Simulation summary

LDA predicts that In on the Sn site (site 2 of 2) in Ag2Sn3Se8 [C2/m] (1/6 substitution) (remark: doubtful: it includes the strain energy of another functional's geometry) has a substitution energy of 0.24 eV.
SevenNet-0 (machine-learned potential) gives Be on the Co site in MnCo2Al [Fm-3m] (1/16 substitution) a substitution energy of 0.58 eV.
r²SCAN gives K2Ag2GeSe4 [Fddd] a formation energy of -0.75 eV/atom.
GGA-PBEsol predicts that In substituting for Ge in SnGeSi6 [Amm2] (1 in 4) (remark: doubtful) has a substitution energy of 0.75 eV.